Simulation summary

Crystal, Space group, Case, Theory, DOS near EF (about ±0.4 eV) [states/eV per atom]
Cu2NF, P-4m2, "neutral F vacancy, 32-atom cell", GGA-PBE, 0.376